Q: What does r2SCAN meta-GGA give for one oxygen atom introduced into the amorphous Ru50Zr50 structure (in one cell, at the highest saddle of the easiest endless path, with nearby atoms Zr 2.07, Ru 2.11, Zr 2.19, Ru 2.34 Å away) (remark: a learned potential made the glass)?
A: The Bader atomic charge q(O) is -1.28 e, the estimated partial volume per O atom is 7.6 Å^3 and the maximum host-atom displacement d_max (found for ruthenium) is 0.81 Å.

Task: estimate the r²SCAN on r²SCAN+rVV10 geometries result for an O atom (in a molecule with no bond to the surface; bonded to C and Si; accepting 2 H bonds from O) of intact adsorbed SiMe3(OEt) on α-Al2O3 (0001) (hydroxylated, bridging OH: 15.3 nm⁻²) (areal coverage of 0.73 per square nanometer).
Answer: ground-state partial charge on O from Bader analysis -1.40 e, Bader charge of O with the core hole (hole charge included) -0.80 e and number of electrons gained by the adsorbate on core-hole formation from Bader analysis, which overestimates the charge transfer 0.08

Q: What does r²SCAN on r²SCAN+rVV10 geometries give for an O atom (bonded to C) of intact adsorbed CO on bare monoclinic ZrO2(-111) (coverage 0.75 per nm²)?
A: The ground-state partial charge on O from Bader analysis is -1.11 e.

Task: estimate the r²SCAN on r²SCAN+rVV10 geometries result for an O atom (in C3H9O4Si; bonded to 2 O) of the adsorbed product of the step O-SiHMe(OEt)* + O3 → O-SiMe(OEt)(OOOH)* (earlier: SiHMe(OEt)2 binds at O-H and loses OEt as EtOH) on OH-terminated α-cristobalite SiO2(101) bearing 4.9 single Si–OH groups per square nanometer (areal coverage of 0.61 per square nanometer) (remark: the product may have lower forms).
Answer: ground-state partial charge on O from Bader analysis -0.04 e

Task: estimate the r²SCAN on r²SCAN+rVV10 geometries result for a surface O atom (bonded to H and 2 Ti; 1.3 Å below the adsorbate-free surface's top heavy atom) beside intact adsorbed Si(nPr)Cl3 on hydroxylated anatase TiO2(001) slab with 4.7 terminally bound OH per nm² of surface (areal coverage of 0.78 per square nanometer) (remark: the real surface's full reconstruction is left out).
Answer: ground-state partial charge on O from Bader analysis -1.26 e and Bader charge of O with the core hole (hole charge included) -0.84 e

Task: estimate the r2SCAN meta-GGA result for the Zr–Sn complex (Zr_Hf–Sn_Hf) in monoclinic HfO2 (charge 0, atom: O with 1 Sn at 2.05 Å, 1 Zr at 2.07 Å and 1 Hf at 2.13 Å, 2.0 Å from the defect).
Answer: ground-state q_Bader(O) -1.29 e and Bader charge difference Δq of O (defective minus pristine crystal) 0.00 e

Q: What does r²SCAN on r²SCAN+rVV10 geometries give for an O atom (bonded to 2 Ge of the surface) of reacted RuO4 (split into GeHO3Ru (with GeH from the slab, on Ge) and O (on Ge)) on Ge(100)-(2×1), with one H on each dimer atom (coverage 0.78 per nm²) (remark: other products may be lower)?
A: The ground-state partial charge on O from Bader analysis is -1.27 e, the Bader charge of O with the core hole (hole charge included) is -0.80 e and the number of electrons gained by the adsorbate on core-hole formation from Bader analysis, which overestimates the charge transfer is 0.56.

Task: estimate the r²SCAN on r²SCAN+rVV10 geometries result for a surface O atom (bonded to Ir, and to Si of the adsorbate; 0.8 Å above the adsorbate-free surface's top heavy atom) beside reacted SiMe2Cl2 (split into C2H6ClSi (on Ir and O) and Cl (on Ir)) on O-covered Ir(111) (0.25 ML, fcc sites, 2×2) (areal coverage of 0.98 per square nanometer) (remark: other products may be lower).
Answer: ground-state partial charge on O from Bader analysis -1.33 e and Bader charge of O with the core hole (hole charge included) -0.84 e

Q: What does r²SCAN on r²SCAN+rVV10 geometries give for an O atom (in C5H7O2; bonded to C, and to La of the surface) of reacted acetylacetone (enol) (split into C5H7O2 (on La) and H (on O)) on hydroxylated hexagonal La2O3(0001), with 10.0 OH per nm² (coverage 0.83 per nm²) (remark: one of several forms of this termination; the surface is metastable, as it has a lower form; other products may be lower; a little less sure, as it converged slowly)?
A: The Bader charge of O with the core hole (hole charge included) is -0.74 e and the number of electrons gained by the adsorbate on core-hole formation from Bader analysis, which overestimates the charge transfer is 0.14.

Q: What does r²SCAN on r²SCAN+rVV10 geometries give for an O atom (bonded to C, and to Si of the surface; accepting an H bond from O) of intact adsorbed acetylacetone (enol) on clean Si(111)-(2×2) adatom–rest-atom surface (areal coverage of 0.65 per square nanometer) (remark: the real surface's full reconstruction is left out; at best metastable, as a reacted form is lower)?
A: The ground-state partial charge on O from Bader analysis is -1.40 e, the Bader charge of O with the core hole (hole charge included) is -0.83 e and the number of electrons gained by the adsorbate on core-hole formation from Bader analysis, which overestimates the charge transfer is 0.30.

Q: What does r2SCAN meta-GGA give for the vacancy–Zr complex (V_Ga–Zr_Ga) in β-Ga2O3 (defect charge -2, Ga site with CN = 4, host d(Ga–O) = 1.84–1.87 Å)?
A: The Bader charge of one O atom 2.0 Å from the defect center is -1.31 e, the q_Bader(O) averaged over 5 atoms 2.1 Å from the defect center is -1.31 e, the q_Bader(Ga) averaged over 4 atoms 2.9 Å from the defect center is 1.97 e, the q_Bader(Ga) averaged over 3 atoms 3.4 Å from the defect center is 1.91 e and the q_Bader(O) averaged over 2 atoms 3.8 Å from the defect center is -1.27 e.

Q: What does r2SCAN meta-GGA give for Y on Zr's site next to interstitial H in HfZrO4 in Pc (polar orthorhombic phase, Hf and Zr in alternate (001) planes, charge -2, atom: O with 2 Hf at 2.06 to 2.32 Å, 1 Zr at 2.21 Å, 1 Y at 2.22 Å and 3 O at 2.41 to 2.59 Å, 2.2 Å from the defect)?
A: The ground-state q_Bader(O) is -1.34 e and the Bader charge difference Δq of O (defective minus pristine crystal) is -0.02 e.